{"formula": "Pt5Cu4", "sg": "I4/mmm", "xc": "MEAM (force field)", "lowest optical phonon at the zone centre (negative if imaginary) [cm⁻¹]": 71.15}